Calculated properties

otherwise H-saturated Si(001)-2×1 with in-plane strain ε∥ = −1.5%, reaction Cl* + H* → HCl(g) (recombinative desorption) with one atom from each of two neighbouring top atoms that aren't dimerised (SiH-Cl and SiH-H), 2.29 nm² slab cell by ωB97M-V//r2SCAN+rVV10 with a CCSD(T) cluster correction (remark: r2SCAN+rVV10 missed its lab check on barriers; a lower path may exist) -> activation barrier 2.33 eV, reverse barrier (from the adsorbed products) 1.58 eV
non-crystalline SiO$_{2}$ with 4.1 surface OH groups per square nanometer, reaction O-H* + Hf(OiPr)4 → O-Hf(OiPr)3* + iPrOH (Hf(OiPr)4 = tetraisopropoxohafnium) at a full inhibitor layer of (dimethylamino)trimethylsilane (bound by SiMe3(NMe2) + H* → SiC3H9* + C2H7N; 2.8 per nm²), less one molecule per cell,, lateral cell area: 1.45 nm² by rev-vdW-DF2//r2SCAN+rVV10 (remark: not checked against measurements; crowded by its periodic images; from a constrained structure, not a true saddle; one patch of a glass that a learned potential made; the slab has a lower form) -> activation barrier (from the adsorbed state) 0.32 eV
β-Si$_{3}$N$_{4}$(0001) with surface group densities of 6.0 nm⁻² (OH) and 6.0 nm⁻² (NH), reaction O-H* + HfCp(OMe)3 → O-Hf(C5H5)(OMe)2* + MeOH (HfCp(OMe)3 = (cyclopentadienyl)trimethoxohafnium), lateral cell area: 1.50 nm² by optB88-vdW//r2SCAN+rVV10 (remark: r2SCAN+rVV10 missed its lab check on barriers; the slab has a lower form) -> activation barrier (from the adsorbed state) 0.30 eV, transition-state energy (relative to the separated reactants) -1.04 eV
Cl-covered Si(001)-2×1, with one Ge atom just under the site, reaction H(g) + Cl* → HCl(g) (abstraction by a radical) at a surface Si atom, 2.36 nm² cell by RPBE//r2SCAN+rVV10 (remark: r2SCAN+rVV10 missed its lab check on barriers) -> activation barrier (from the adsorbed state) 0.21 eV, transition-state energy (relative to the separated reactants) 0.26 eV, reverse barrier (from the adsorbed products) 0.91 eV, overall barrier (largest rise from any state to a later one, desorption included) 0.26 eV